PBEsol+SOC predicts that orthorhombic WRuCoNi (Pmmm, orthorhombic) (+3% biaxial strain in the (001) plane) has a density of states within about 0.2 eV of the Fermi level of 0.843 states/eV per atom, a largest spin moment on one atom of 0.573 μB and a largest orbital moment on one atom, in size of 0.037 μB.
WC predicts that hexagonal MoGaB<sub>4</sub> (P6/mmm, hexagonal) has a density of states within about 0.2 eV of the Fermi level of 0.370 states/eV per atom.
GW (G0W0@PBEsol) gives L12 Ni<sub>3</sub>In a density of states within about 0.2 eV of the Fermi level of 0.964 states/eV per atom and a spin polarisation near the Fermi level of -40.69 %.
HSE12s gives cubic MgLa<sub>3</sub>O (Pm-3m, cubic) (remark: doubtful) a density of states within about 0.2 eV of the Fermi level of 0.644 states/eV per atom.